Task: estimate the N12 result for the scandium hafnium nitride Sc₅Hf₃N₈ [R3̄m, rhombohedral].
Answer: electronic density of states near the Fermi level (within about 0.4 eV) 0.209 states/eV per atom

Task: estimate the DFT-PBEsol result for intermetallic Fe₆PtPd [Cm, monoclinic].
Answer: electronic density of states near the Fermi level (within about 0.4 eV) 1.195 states/eV per atom, spin polarization around the Fermi energy -36.28 %, maximum spin magnetic moment on a single atom 2.680 Bohr magnetons and energy difference ΔE with respect to the P4/mmm ordered configuration 0.569 meV per atom

Q: What does DFT-PBEsol give for the platinum nickel silicide Pt₅NiSi₆ [C2/m, monoclinic] (fixed Co₅NiSi₆ cell)?
A: The electronic density of states near the Fermi level (within about 0.4 eV) is 0.237 states/eV per atom.

Task: estimate the DFT (LDA) result for CrRu2Ni9 [P4/mmm].
Answer: electronic density of states near the Fermi level (within about 0.4 eV) 1.769 states/eV per atom, spin polarization around the Fermi energy 12.70 % and maximum spin magnetic moment on a single atom 2.178 Bohr magnetons

Q: What does DFT-r2SCAN give for intermetallic Nb₁₁W [Immm, orthorhombic] (external pressure of 20 GPa)?
A: The electronic density of states near the Fermi level (within about 0.4 eV) is 1.167 states/eV per atom.

Q: What does r2SCAN+SOC give for intermetallic Ag₃Rh₃Ir₆Al₄ [Cm, monoclinic]?
A: The electronic density of states near the Fermi level (within about 0.4 eV) is 0.788 states/eV per atom.

Q: What does DFT-r2SCAN give for the cobalt iron nitride CoFe₃N₄ [Pmm2, orthorhombic]?
A: The electronic density of states near the Fermi level (within about 0.4 eV) is 0.523 states/eV per atom and the energy difference ΔE with respect to the Pc ordered configuration is -0.516 meV per atom.

Task: estimate the DFT-PBEsol result for intermetallic Hf₆Zn₄InPb [I4/mmm, tetragonal].
Answer: electronic density of states near the Fermi level (within about 0.4 eV) 0.730 states/eV per atom

Task: estimate the MS0 result for TiSn₃S₇Te [P3m1, trigonal] (remark: doubtful: the average over energy may be far from the value at the Fermi level itself, and can even change the other way).
Answer: electronic density of states near the Fermi level (within about 0.4 eV) 0.266 states/eV per atom

Q: What does DFT (LDA) give for intermetallic Sr₄Cu₆AlGa [Fmm2, orthorhombic]?
A: The electronic density of states near the Fermi level (within about 0.4 eV) is 0.559 states/eV per atom.

Q: What does DFT-PBEsol give for Ti₆Co₄Si₃Ge₃ [Amm2, orthorhombic] (fixed Hf₆Co₄Si₃Ge₃ cell)?
A: The electronic density of states near the Fermi level (within about 0.4 eV) is 0.900 states/eV per atom.

Q: What does DFT-PBEsol give for Sn2Pb11Si [R3m]?
A: The electronic density of states near the Fermi level (within about 0.4 eV) is 0.283 states/eV per atom.